| Crystal | Symmetry | System | Theory | Remark | ²⁹Si isotropic hf coupling (A<sub>xx</sub> + A<sub>yy</sub> + A<sub>zz</sub>)/3 [MHz] | Axial spin-dipolar term b of the ²⁹Si A-tensor (A∥ = a<sub>iso</sub> + 2b) [MHz] |
|---|---|---|---|---|---|---|
| diamond cubic elemental silicon | Fd-3m | monovacancy adjacent to a Li interstitial defect, charge +1, spin 1, about Cs symmetry, nucleus: Si with 3 Si at 2.31 to 2.35 Å and 1 Li at 2.46 Å, with the most spin, mean of 2 alike | DD-PBE0 on HSE06 geometries | the isotropic part lacks core polarization | -33.3 | -21.3 |
| β-trisilicon tetranitride | - | B dopant on a Si site adjacent to an O dopant on a N site, charge -1, spin 1/2, on the N site with 3 Si at a mean 1.74 Å, about C1 symmetry, nucleus: Si with 4 N at 1.72 to 1.76 Å, 3.1 Å from the atom with the most spin | r2SCAN on HSE06 geometries | this charge is never the stable one; the isotropic part lacks core polarization | -93.8 | -4.07 |
| 4H-carborundum | - | B dopant on a C site adjacent to a F interstitial defect, 4H polytype, charge +1, spin 1/2, on the quasi-cubic site of C, about Cs symmetry, nucleus: Si with 3 C at 1.87 to 1.90 Å and 1 B at 1.92 Å, 1.92 Å from the atom with the most spin, mean of 2 alike | HSE06 | the isotropic part lacks core polarization | 12.4 | -3.12 |
| α-quartz SiO2 | P3221 | P on O's site, charge +1, spin 1, about C1 symmetry, nucleus: Si with 3 O at 1.58 to 1.60 Å and 1 P at 2.21 Å, 2.21 Å from the atom with the most spin | r2SCAN on HSE06 geometries | the ground state is unsure; the isotropic part lacks core polarization | -2.99 | -1.70 |